Simulation summary

| Compound | Symmetry | Case | Theory | Remark | Binding energy (positive if they attract) (v_Hf(0) + H_i(+1) → v_Hf–H_i(+1)) [eV] |
|---|---|---|---|---|---|
| HfO₂ (hafnia) | Pca2₁, orthorhombic | hydrogen–vacancy defect pair (Hᵢ–V(Hf)) | r²SCAN | the host may rearrange around v_Hf–H_i(+1); v_Hf(0) can rearrange into a lower defect; the host may rearrange around v_Hf(0); v_Hf can rearrange into a lower defect | 1.34 |